Simulation summary

formula & symmetry & system & functional & remark & net spin moment of the cell [μB] & largest spin moment on one atom [μB] \\
\hline
rhombohedral CuCrS$_{2}$ & No. 160 & $\mathrm{Te_{S}}$ center (4-fold site), 1 in every 14 substituted & AM05 & - & 21 & 2.601 \\
rhombohedral ScAlO$_{3}$ & No. 161 & $\mathrm{Hf_{Sc}}$ center, 1 in every 8 substituted & GGA-PBEsol & - & 1 & 0.135 \\
orthorhombic MgCd$_{2}$Zn$_{3}$O$_{6}$ & No. 21 & neutral $\mathrm{V_{Zn}}$ center (site 2 of 2), 24-atom supercell & DFT-LDA & - & 2 & 0.410 \\
Cs2PdCl4 & P4/mmm & neutral Cl vacancy, 28-atom cell & BLYP & - & 1 & 0.677 \\
trigonal ordered Sn$_{0.25}$Si$_{0.25}$Ge$_{0.5}$ & No. 156 & $\mathrm{As_{Ge}}$ center (next to 4 Si), 1 in every 16 substituted & HSE03 & doubtful & 0.001 & 0.029 \\
trigonal Sr$_{2}$CaF$_{6}$ & No. 164 & neutral $\mathrm{V_{Sr}}$ center, 36-atom supercell & GGA-PBE & - & 2 & 0.224 \\
orthorhombic TiGe$_{3}$O$_{8}$ & No. 65 & $\mathrm{F_{O}}$ center (site 2 of 3), 1 in every 16 substituted & r²SCAN & doubtful: the run may have ended in a false, metastable or unconverged electronic or spin state & 0.000 & 0.000 \\
β-Si$_{3}$N$_{4}$ & - & neutral $\mathrm{N_{i}}$ center, 28-atom supercell & GGA-PBE & - & 1 & 0.202 \\
rhombohedral RbCl & No. 166 & $\mathrm{Ba_{Rb}}$ center, 25% Ba doping, +1% biaxial strain in the (111) plane & DFT-LDA & doubtful & 0.010 & 0.006 \\
Ga2AlP2As & Imm2 & neutral Ga vacancy (next to 4 P), 30-atom cell & GGA-PBEsol & - & 1.054 & 0.077 \\
CrCl$_{3}$ & - & $\mathrm{Mg_{Cr}}$ center in a sheet, 1 in every 8 substituted & revPBE & - & 20 & 2.844 \\
MgO & - & $\mathrm{In_{Mg}}$ center, 1 in every 16 substituted & WC & doubtful & 0.407 & 0.119 \\